Calculated properties

## CaMg<sub>5</sub>P<sub>4</sub> (P-3m1)
r²SCAN results
magnetization M: 0.00 μB/atom

## Y3Ga3Al2SnO14 (P321)
r²SCAN results
magnetization M: 0.00 μB/atom